Calculated properties

Compound	Symmetry	Method	Remark	Highest zone-center phonon [cm-1]
intermetallic RhCo$_2$Ir$_2$Al$_5$	P4/mmm	MACE-MPA-0 (machine-learned potential)	without LO-TO splitting	384